DFT results

At the r2SCAN+rVV10 level, NiC₂N₂S₂ (C2/m) shows a net spin moment of 0.29 μB per atom.
According to LDA, C at the S position in Hf₂S (P6₃/mmc) (1 in 8) (remark: doubtful: it includes the strain energy of another functional's geometry) has a substitution energy of 3.11 eV.
According to HSE06, a neutral Pd vacancy (site 3 of 5) in NbPd₁₄Zn (P4/mmm) (32-atom cell) has a density of states within about 0.4 eV of the Fermi energy of 0.626 states/eV per atom.
At the HISS level, a thin (112̄0)-oriented layer of ScMoC₂ (about 8 Å thick (on the ordered crystal's own axes)) shows a calculated E_gap of 0.00 eV.
At the r2SCAN level, a neutral Ru vacancy in BaRuIn₃ (Pm3̄m) (40-atom cell, from the pure elements) shows a defect formation energy of 0.41 eV.
At the PBEsol level, the (001) surface of TiCo4Ge6 (I-42m) (12.7 Å film) shows a density of states within about 0.2 eV of the Fermi energy of 0.601 states/eV per atom.
According to HSE06, In₃Al₂N₂P₃ (100) (Imm2) (5.6 Å film) has a calculated lowest direct band-gap energy E_dir of 1.070 eV.
At the optB86b-vdW level, Pt at the Ta position (site 1 of 3) in TaSe₂ (P6̄m2) (1 in 16) (remark: doubtful: the cells may differ in a second way, such as a distortion that only some of them made, so their differences needn't come from the stated change) shows a density of states within about 0.4 eV of the Fermi energy of 0.540 states/eV per atom.